Compound; Space group; Case; Functional; Result; measured
ZrTiSi4; P2/c; -; GGA-PBEsol; "cell length a 4.873 Å; unit-cell parameter b 8.721 Å; c-axis length 4.873 Å"; -
Li2Zn2GaSb; Pm; -; GGA-PBE; "cell length a 7.721 Å; unit-cell parameter b 4.413 Å; c-axis length 9.837 Å"; -
Ni6MoSi6; P6/mmm; -; GGA-PBE; "cell length a 4.877 Å; c-axis length 7.523 Å; density 6.607 g/cm^3; average nearest-neighbor distance 2.376 Å; minimum atomic pair distance r_min 2.347 Å"; -
ZrN; P63/mmc; Hf substituting for Zr, 25% Hf; GGA-PBEsol; "cell length a 3.153 Å; c-axis length 5.428 Å; mean distance between the dopant and its 6 nearest neighbours 2.256 Å; volumetric strain based on volume per atom -0.815 %"; -
K; -; (001)-oriented film, about 8 Å thick; GGA-PBEsol; "cell length a 5.172 Å; average nearest-neighbor distance 4.531 Å; geometric thickness (center to center of the outermost atoms) 5.350 Å"; -
Ti3WC2; Ima2; -; r²SCAN; "cell length a 6.093 Å; unit-cell parameter b 8.282 Å; c-axis length 6.076 Å"; -
GaAlNP; P3m1; -; GGA-PBE; "cell length a 3.491 Å; c-axis length 5.858 Å; density 3.806 g/cm^3; average nearest-neighbor distance 2.080 Å; minimum atomic pair distance r_min 1.999 Å"; -
Ge4SSe3; Pm; aluminum at the germanium position (site 4 of 4), 12.5% Al; r²SCAN+rVV10; "cell length a 4.713 Å; unit-cell parameter b 3.734 Å; c-axis length 10.25 Å; mean distance between the dopant and its 3 nearest neighbours 2.469 Å; volumetric strain based on volume per atom -2.219 %"; -
CO2; -; (0001)-oriented film, about 8 Å thick; GGA-PBEsol; "cell length a 4.022 Å; unit-cell parameter b 6.967 Å; average nearest-neighbor distance 1.334 Å; geometric thickness (center to center of the outermost atoms) 7.618 Å"; -
zinc-blende BP; F-43m; -; GGA-PBE; "cell length a 4.546 Å; density 2.954 g/cm^3; average nearest-neighbor distance 1.969 Å; average distance between P and its 4 nearest neighbours 1.969 Å"; a = 4.538 Å (sphalerite, 298 K, low-temperature form), density = 2.97 g/cm³ (sphalerite, theoretical (X-ray) density)
HfZr3O8; P-4m2; -; GGA-PBEsol; "cell length a 3.578 Å; c-axis length 10.33 Å"; -
HfTi2N3; Immm; carbon at the nitrogen position (site 1 of 2), 6.67% C; GGA-PBE; "cell length a 3.092 Å; unit-cell parameter b 4.377 Å; c-axis length 9.256 Å; mean distance between the dopant and its 6 nearest neighbours 2.164 Å; volumetric strain based on volume per atom 0.423 %"; -